Formula & System & Method & Remark & Binding energy offset of the cobalt 2p3/2 photoemission peak from the substrate's own peak [eV] \\
\hline
bare Co(0001) surface & surface Co atom (bonded to 9 Co, and to S of the adsorbate; 0.1 Å above the adsorbate-free surface's top heavy atom; one of 2 alike) beside reacted MeSH (split into CH3S (on Co) and H (on Co)), coverage 1.19 per nm² & PBEsol ΔSCF on r2SCAN+rVV10 geometries & its lab check passed, but had no case like this; other products may be lower; about the mean of a spin-split line & -0.14 \\